Computed values

## electron-impact ion-pair formation from gas-phase Al(CF3)Cl giving Al(CF3)⁺ and Cl⁻
r2SCAN-D4//ωB97X-D3(BJ) results
remark: not checked against measurements
thermodynamic energy threshold E_thr at 0 K: 8.60 eV